Within HSE12+SOC, TaNb2Mo5 [I4/mmm] (-1% biaxial strain in the (001) plane) is found to have an electronic density of states near the Fermi level (within about 0.2 eV) of 0.410 states/eV per atom, an elastic strain energy of 5.269 meV atom⁻¹ and a mean in-plane stress (negative in compression) of -5.335 GPa.